We ran r2SCAN ΔSCF on r2SCAN+rVV10 geometries on an O atom (in C4H12NOSi; bonded to C and Si; accepting an H bond from O) of the adsorbed product of the step O-SiMe2(NMe2)* + N2O → O-SiMe(NMe2)(OMe)* + N2 (earlier: SiMe2(NMe2)2 binds at O-H and loses NMe2 as HNMe2) on α-cristobalite SiO2(101) slab with single (Q3) silanols at a coverage of 4.9 nm⁻² (0.61 nm⁻² coverage) (remark: its lab check passed, but had no case like this; the product may have lower forms) and found that its core-level O 1s binding energy (from the vacuum level of the adsorbate-free surface, calibrated to one measured line) is 538.36 eV, its core-level O 1s binding-energy shift (relative to the substrate's own line) is 0.39 eV, its initial-state part of the O 1s shift (relative to the substrate's own line) is 0.39 eV and its final-state (screening) part of the O 1s shift (relative to the substrate's own line) is 0.00 eV.